DFT results

| Compound | Case | Functional | Remark | net charge on Al from ground-state IAO population analysis [e] |
|---|---|---|---|---|
| amorphous Al2O3 on amorphous In3GaZn2O8 | Al atom (bonded to 5 O at 1.80 to 2.01 Å; 3.2 Å from the defect's centre; 1.8 Å into the amorphous Al2O3 from the interface) at an O vacancy (charge +2; 2.1 Å into the amorphous Al2O3 from the interface) in a stack | HSE | one small model of the interface; includes a wider rearrangement of the stack; atoms move off their sites | 1.34 |